cubic IrTa7 (No. 200), neutral Ir vacancy (V(Ir)), 32-atom cell, Ta-rich | MS-PBEl (remark: doubtful: it includes the strain energy of another functional's geometry) | energy of formation 4.14 eV
orthorhombic ZnTi2O (110) surface (No. 63), 8.7 Å film | SevenNet-l3i5 (machine-learned potential) | surface energy 1.05 J/m2
rhombohedral Sn3Pt2 (No. 167) | HISS | calculated band gap Eg 0.00 eV
orthorhombic Tl3Sr5 (No. 69), Sn dopant on a Tl site (Sn(Tl)) (10-fold site), 1 in 12 | DFT (r2SCAN) | substitution energy -0.88 eV
monoclinic Al4Ni2NbTa (010) surface (No. 8), 3.8 Å film | hybrid DFT (HSE06) (remark: doubtful: it includes the strain energy of another functional's geometry) | surface energy 1.64 J/m2
orthorhombic Pd3Sb2 (No. 72), neutral Pd self-interstitial (Pd(i)), 30-atom cell | DFT (PBEsol) | mean density of states in a window of roughly ±0.4 eV centred on EF 0.399 states/eV per atom
PtPd6Au (P4/mmm) | r2SCAN+SOC | mean density of states in a window of roughly ±0.4 eV centred on EF 1.426 states/eV per atom
V2Pt3Se5Te5 (Cm), sheet, 2 layers | rVV10 (remark: doubtful) | work function φ 4.86 eV
NiSi2, slab cut parallel to the (311) plane, about 15 Å thick, with Al for the outermost Si | DFT (PBEsol) | avg. NN distance rNN 2.285 angstrom | height difference Δz between the highest and lowest atoms 13.82 angstrom | minimum distance d_min from a substitution site to any atom in the rest of the slab 2.384 angstrom
tetragonal NbSiSb (101) surface (No. 129), 9.9 Å film | HISS | work function φ 4.87 eV
Bi3InTe6 (Cm), Ge substituting for Bi (site 3 of 3), 1 in 9 | r2SCAN+D3(BJ) | calculated width of the largest electronic gap close to EF 0.223 eV | calculated energy gap between occupied and unoccupied states 0.000 eV
ordered PtS0.75Se1.25, neutral S vacancy (V(S)) (site 2 of 3) in a sheet, 36-atom cell, from the pure elements | DFT (PBEsol) | energy of formation 2.16 eV
tetragonal Al4CuCo2Pt (No. 139) | DFT (PBEsol) | net magnetic moment μ 0.15 μB/atom
triclinic GaIn5NAs5 (No. 1), neutral Ga on the In site (Ga(In)) (site 5 of 5), 24-atom cell, from the pure elements | hybrid DFT (HSE06) | energy of formation -0.37 eV
tetragonal Ni2Nb (No. 139) | MS1 | calculated band gap Eg 0.00 eV
cubic Cs2SeCl6 (110) surface (No. 225), 14.5 Å film | PET-OMat-S (machine-learned potential) | surface energy 0.07 J/m2